At the PBEsol level, CuAu-I AlInAs2 (+1.6% [110] uniaxial strain, lateral dimensions fixed) shows a lowest optical phonon at the zone centre (negative if imaginary) of 70.30 cm⁻¹.
At the PET-MAD-S 1.6 (machine-learned potential) level, Ga3AlP2Sb2 (space group Amm2, #38) shows a lowest optical phonon at the zone centre (negative if imaginary) of 52.72 cm⁻¹.
At the MACE-MPA-0 (machine-learned potential) level, NbTi2O6 (space group P-3m1, #164) shows a lowest optical phonon at the zone centre (negative if imaginary) of 43.93 cm⁻¹.
According to PBE+D3(BJ), WMoSe4 (space group Pmma, #51) ((100) in-plane biaxial strain of +2%) has a lowest optical phonon at the zone centre (negative if imaginary) of 26.57 cm⁻¹, a mean electronic relative permittivity of 13.94 and a long-wavelength refractive index (mean over directions) of 3.734.
At the PBEsol level, BC2N (space group P222_1, #17) ((010) in-plane biaxial strain of -1.6%) shows a lowest optical phonon at the zone centre (negative if imaginary) of 693.3 cm⁻¹ and a mean electronic relative permittivity of 5.630.
According to PBEsol+D3(BJ), cinnabar (HgS) (space group P3221) has a lowest optical phonon at the zone centre (negative if imaginary) of 49.40 cm⁻¹.
At the vdW-DF-cx level, 1T-platinum diselenide (space group P-3m1, #164) shows a lowest optical phonon at the zone centre (negative if imaginary) of 166.9 cm⁻¹.
At the PET-OMat-S (machine-learned potential) level, gallium nitride ((0001) in-plane biaxial strain of -1.5%) shows a lowest optical phonon at the zone centre (negative if imaginary) of 138.6 cm⁻¹.
At the SevenNet-0 (machine-learned potential) level, Cu3TeS3Cl (space group R3m, #160) (+1.6% equibiaxial strain in (0001), other strain components zero) shows a lowest optical phonon at the zone centre (negative if imaginary) of 41.67 cm⁻¹.
According to PET-MAD-S 1.6 (machine-learned potential), ScInN2 (space group P4/mmm, #123) (+1% [001] uniaxial strain, lateral dimensions fixed) has a lowest optical phonon at the zone centre (negative if imaginary) of 167.8 cm⁻¹.
At the WC level, marcasite-type iron diselenide (space group Pnnm, #58) ((010) in-plane biaxial strain of -1%) shows a lowest optical phonon at the zone centre (negative if imaginary) of 148.2 cm⁻¹.
At the SevenNet-0 (machine-learned potential) level, Mn6RuPtN2 (space group P4/mmm, #123) shows a lowest optical phonon at the zone centre (negative if imaginary) of -114.7 cm⁻¹.
At the PBE level, In3P2Sb (space group P3m1, #156) shows a lowest optical phonon at the zone centre (negative if imaginary) of 30.06 cm⁻¹.
According to MACE-MPA-0 (machine-learned potential), CaMgTi2P4 (space group P4/mmm) has a lowest optical phonon at the zone centre (negative if imaginary) of -131.5 cm⁻¹.
According to vdW-DF-cx, MgZnSeTe (space group R3m, #160) has a lowest optical phonon at the zone centre (negative if imaginary) of 29.61 cm⁻¹.
At the PBEsol level, HgPbSSe (space group Pmm2, #25) shows a lowest optical phonon at the zone centre (negative if imaginary) of 13.20 cm⁻¹.
At the PET-OMAD-S (machine-learned potential) level, a sheet of SnO (+1% biaxial strain in its plane) (remark: doubtful: it relaxed to a cell whose proportions differ from the given one's by over 8%) shows a lowest optical phonon at the zone centre (negative if imaginary) of 95.51 cm⁻¹.
According to SevenNet-0 (machine-learned potential), SbVO4 (space group I-4m2, #119) (remark: not the ground state) has a lowest optical phonon at the zone centre (negative if imaginary) of 147.2 cm⁻¹.
At the PET-OMat-S (machine-learned potential) level, SnSi7 (space group R3) (at 3 GPa) shows a lowest optical phonon at the zone centre (negative if imaginary) of 72.91 cm⁻¹.
At the PET-OMat-S (machine-learned potential) level, ThRu2Pb2 (space group I4/mmm, #139) shows a lowest optical phonon at the zone centre (negative if imaginary) of -32.56 cm⁻¹.
At the PET-OMAD-S (machine-learned potential) level, GaAl2PAs2 (space group I-4m2, #119) (+3% equibiaxial strain in (001), other strain components zero) shows a lowest optical phonon at the zone centre (negative if imaginary) of 82.85 cm⁻¹.
According to PET-OMAD-S (machine-learned potential), InTl4AlSb6 (space group Cm, #8) has a lowest optical phonon at the zone centre (negative if imaginary) of 25.63 cm⁻¹.
According to SevenNet-l3i5 (machine-learned potential), Ta2WCN2 (space group P3m1, #156) has a lowest optical phonon at the zone centre (negative if imaginary) of 95.36 cm⁻¹.
At the SevenNet-l3i5 (machine-learned potential) level, LuAl3O6 (space group R3, #146) shows a lowest optical phonon at the zone centre (negative if imaginary) of 158.9 cm⁻¹.